DFT results

- Th4GeSb3 in P2/c: RPBE energy of nitrogen adsorption with the revised Perdew–Burke–Ernzerhof (RPBE) functional -1.05 eV
- ErMnGe in Pnma, (101) surface: RPBE energy of nitrogen adsorption with the revised Perdew–Burke–Ernzerhof (RPBE) functional -1.67 eV
- orthorhombic CoAsS in #31, (110) surface plane: RPBE energy of nitrogen adsorption with the revised Perdew–Burke–Ernzerhof (RPBE) functional 2.13 eV
- orthorhombic gadolinium cobalt aluminum carbide Gd₂Co₂AlC in #71, (001) surface plane: RPBE energy of nitrogen adsorption with the revised Perdew–Burke–Ernzerhof (RPBE) functional -0.49 eV